| Compound | Case | Theory | Remark | Result |
|---|---|---|---|---|
| aqueous Hf(OH)3-OHf(OH)3 + H2PO4⁻ reaction (Hf–O cleavage, HfO2 cluster model) | with 3 extra explicit water molecules and 1 M etchant, route where the new group first attaches to the metal | ωB97M-V/C-PCM//B3LYP-D4 | this method missed its lab check; includes the metal's uptake of water; the metal may hold too few waters; forms with a further bridge, which can be much lower, were left out | ΔGRC relative to isolated reactants (T = 25 °C) -79.8 kJ mol⁻¹; ΔG of the first intermediate (bond unbroken, new non-aqua ligand on the metal) vs. separated reactants at 25 °C -115.5 kJ mol⁻¹; ΔG of the second intermediate vs. separated reactants (bond intact, new ligand other than H2O on the metal, 25 °C) -175.3 kJ mol⁻¹; Gibbs free energy of TS3 (2 H transfers) relative to the separated reactants at 25 °C -103.4 kJ mol⁻¹; G(INT3) − G(separated reactants) at 25 °C with the bond intact and a new non-water group bound to the metal -141.5 kJ mol⁻¹; free energy of the Hf–O bond-breaking transition state TS4 relative to the isolated reactants at 25 °C -74.6 kJ mol⁻¹ |
| InGaZnO4 (amorphous, quench rate = 270 K/ps) | O atom (neighbours Ga at 1.80 Å (which has 4 O), Zn at 1.93 Å (5 O), In at 2.10 Å (6 O)), melt-quench model no. 2, without defects, 1 eV smearing, energy calibration from the experimental ZnO peak position | r2SCAN with half a core hole | such values missed their lab check; a learned potential made the glass | oxygen K-edge photoabsorption onset (defined by σ reaching 0.25 Mb) 531.93 eV; O K-edge XAS centroid (528–548 eV) 539.03 eV; location of the 1st of 2 maxima in the O K-edge absorption cross-section 536.9 eV; E_peak (O K-edge XAS, 2nd of 2 peaks) 542.8 eV |
| (2×1)-reconstructed Si(001) with all other surface sites left bare | band of the Ge-Si stretch of SiH bonded to Ge and two Si (mixed with the motion of the slab's own bonds; one mode per cell) at the reacting site after the step SiH2* → SiH* + H* (bridging neighbouring atoms of two dimers in one row (Si and Ge)), lateral cell size 2.4 nm² | rev-vdW-DF2 | the product may have lower forms; less sure, as it couples to atoms that were held | harmonic normal-mode frequency 293 1/cm |
| D023 Pd3In | r2SCAN-relaxed structure | PBEsol + Boltzmann transport with a constant relaxation time | the same calculation in r2SCAN missed its lab check on Hall coefficients for a constant mean free path | weak-field ordinary Hall coefficient at 295 K with the magnetic field along the a axis 11.8 ×10⁻¹⁰ m³/C; ordinary part of the weak-field Hall coefficient at 295 K for H//c (RH < 0 if electron-like) -0.055 ×10⁻¹⁰ m³/C; direction-averaged ordinary low-field Hall coefficient RH at 295 K (negative for electrons) 7.84 ×10⁻¹⁰ m³/C |
| Al(CH3)2Cl(ads) + TiCl4(ads) → Al(CH3)2Cl2(ads) + TiCl3(ads) on Al-terminated γ-TiAl(110) | - | r2SCAN+rVV10//rev-vdW-DF2 | this method puts whole depositions too far uphill; the energy of spin polarization is rev-vdW-DF2's; the slab's lower magnetic state isn't used | ΔEr (each adsorbed species calculated separately) 0.67 eV |
| perovskite SrTiO3:Ca (7 Ca_Sr per 8 f.u.) | stress-free crystal modeled by one SQS with Pm symmetry, pseudocubic lattice constants a ≤ b ≤ c | DFT (LDA) | the same calculation in PBEsol on the r2SCAN+rVV10 structure missed its lab check | optical relative permittivity parallel to a 6.31; ε∞ (E ∥ b) 6.28; clamped-ion dielectric constant in the c direction 6.32 |
| gas-phase reaction [Sc(NMe2)3]2 → 2 Sc(NMe2)3 | - | ωB97M-V//PBE0-D3(BJ) | not checked against measurements | ΔH_298K of dissociation 254.1 kJ mol⁻¹; Gibbs free energy of reaction at 298 K and 1 bar 196 kJ mol⁻¹; Gibbs free energy of reaction at 500 K and 1 bar 157 kJ mol⁻¹; Gibbs free energy of reaction at 700 K and 1 bar 118 kJ mol⁻¹ |
| wurtzite ZnO doped with Sn (4.17% of cation sites), charge-compensated by cation vacancies (4.17% of cation sites) | relaxed lattice parameters and positions (zero stress), one Zn44Sn2O48 SQS, no configurational averaging | DFT-HSE06 | not checked against measurements | √(C33^D/ρ) 5.66 km/s |